Simulation summary

Task: estimate the r²SCAN+rVV10 result for CsRbInSb2 (Pnma).
Answer: theoretical band gap 1.0 eV

Task: estimate the hybrid DFT (HSE06) result for Be4SiC3 (P-4m2).
Answer: theoretical least direct gap 1.30 eV